Zn4ScY3 (space group R-3m) by r²SCAN → mean interband ε2 from 800 to 2500 nm 14
Pt6ThY (space group P4/mmm) by r²SCAN → mean interband ε2 from 800 to 2500 nm 5.4
Ag4Te2S (space group C2/m) by r²SCAN → mean interband ε2 from 800 to 2500 nm 7.2
In3NiY3Si2 (space group P-62m) by r²SCAN → mean interband ε2 from 800 to 2500 nm 19
CuPdIrZr (space group Pmmm) by r²SCAN → mean interband ε2 from 800 to 2500 nm 19
ZnPt4La2Sb3 (space group P-4m2) by r²SCAN → mean interband ε2 from 800 to 2500 nm 26
La2RuIr3P4 (space group P-4m2) by r²SCAN → mean interband ε2 from 800 to 2500 nm 20
Ni4S (space group P-421c) by r²SCAN → mean interband ε2 from 800 to 2500 nm 40